{"compound": "a C vacancy near the interface of SiO2 on 4H-SiC(11-20)", "system": "3.8 Å into the 4H-SiC from interface 2, at a site bonded to 4 Si", "method": "r²SCAN", "remark": "one site in one model; includes a wider rearrangement of the stack; the carrier is trapped on other atoms nearby; the same calculation in HSE06 missed its lab check", "transition level above valence band of 4H-SiC (0/-2) [eV]": 2.29}